First-principles data

DFT-PBEsol predicts that ZrWC2 in P-6m2 has an elastic constant C33 of 629.7 GPa and an elastic constant C44 of 125.4 GPa. mBJ predicts that a neutral beryllium monovacancy (VBe) in ordered BeSe₀.₇₅S₀.₂₅ in No. 215 (64 atoms per supercell) has a net spin moment of the cell of 2 μB and a largest spin moment on one atom of 0.360 μB.